| Compound | Case | Theory | Remark | Calculated mean energy of the lowest majority-channel dopant-induced gap band relative to the valence-band maximum [eV] | Calculated bottom of the lowest majority-spin impurity band in the gap, above the valence band edge [eV] | Calculated E_top − E_VBM of the lowest majority-spin in-gap impurity band [eV] | Occupation of the lowest in-gap majority-spin impurity band [%] | Fraction on Mo of the lowest majority-spin impurity band in the gap [%] | Fraction on the neighbours of Mo of the lowest majority-spin impurity band in the gap [%] |
|---|---|---|---|---|---|---|---|---|---|
| rutile GeO2 (P42/mnm) with Mo on 2.08% of the Ge sites (7.5×10²⁰ cm⁻³) | periodic array of neutral dopants, at the undoped r2SCAN lattice, no spin-orbit coupling | LAK on r2SCAN geometries | not checked against measurements | 0.89 | 0.89 | 0.90 | 100 | 80 | 7 |